Formula & Symmetry & System & Method & Remark & Result \\
\hline
orthorhombic Pt3Ag5 & Cmmm, orthorhombic & - & r²SCAN & doubtful & density of states within about 0.2 eV of the Fermi energy 0.364 states/eV per atom \\
orthorhombic TaMo5W3 & Imm2, orthorhombic & - & r²SCAN & - & V/N 16.0 A^3/atom \\
trigonal Ta2WN3 & P3, trigonal & - & PBEsol & - & V/N 11.1 A^3/atom \\
orthorhombic Hf6ZnAl5 & Cmmm, orthorhombic & - & PBEsol & - & density of states within about 0.4 eV of the Fermi energy 0.738 states/eV per atom \\
Co5Ge & P-3m1 & at 10 GPa & r²SCAN & - & computed energy band gap 0.00 eV \\
orthorhombic Nb2Ni & Fmmm, orthorhombic & - & PBEsol & - & density of states within about 0.2 eV of the Fermi energy 0.804 states/eV per atom; ⟨v_F⟩ 4.365 10⁵ m/s; polycrystalline shear modulus in the Voigt-Reuss-Hill approximation 68.40 GPa; E_VRH 184.1 GPa; VRH Poisson's ratio 0.345; longitudinal sound velocity v_l (polycrystalline) 5.678 km/s \\
tetragonal ScPt2Ga & P4/mmm, tetragonal & - & vdW-DF-cx & - & computed energy band gap 0.00 eV \\
orthorhombic Na2InGaTe4 & Fmm2, orthorhombic & - & PBEsol & - & V/N 35.6 A^3/atom \\
tetragonal ScPt6Ag & P4/mmm, tetragonal & (001)-plane biaxial strain: -0.8% & r²SCAN & - & density of states within about 0.2 eV of the Fermi energy 0.891 states/eV per atom; E(ε) − E(0) 1.799 meV/atom; half-trace of the in-plane stress tensor (compression negative) -2.243 GPa \\
monoclinic HfZrTiNi4As3P & Pm, monoclinic & (001)-plane biaxial strain: -2% & MACE-MPA-0 (machine-learned potential) & - & E(ε) − E(0) 8.877 meV/atom; half-trace of the in-plane stress tensor (compression negative) -4.727 GPa \\
rhombohedral niobium gallium carbide (Nb2GaC) & R3m, rhombohedral & - & PET-OMAD-S (machine-learned potential) & - & polycrystalline shear modulus in the Voigt-Reuss-Hill approximation 98.15 GPa; E_VRH 247.2 GPa; c11 285.6 GPa; c12 92.53 GPa; c13 125.6 GPa; c33 285.2 GPa \\
Sc4Po3Te & Pm-3m & - & PET-MAD-S 1.6 (machine-learned potential) & - & longitudinal sound velocity v_l (polycrystalline) 3.522 km/s; aggregate shear-wave velocity V_S 1.792 km/s; elastic Debye temperature θ_D 199.1 K \\
Nb6NiBi2 & P-62m & on the lattice of Mn6NiBi2 & PBEsol & - & density of states within about 0.2 eV of the Fermi energy 0.696 states/eV per atom \\
orthorhombic BaFe2Ga5 & Immm, orthorhombic & - & PBEsol & - & incompressibility 63 GPa \\
cubic YIn3N4 & Pm-3m, cubic & - & PET-OMAD-S (machine-learned potential) & - & longitudinal sound velocity v_l (polycrystalline) 6.143 km/s; aggregate shear-wave velocity V_S 3.597 km/s; elastic Debye temperature θ_D 503.5 K \\
tetragonal MnFe2Si & P4/mmm, tetragonal & 120° spiral spin structure & PBEsol & - & computed energy band gap 0.00 eV \\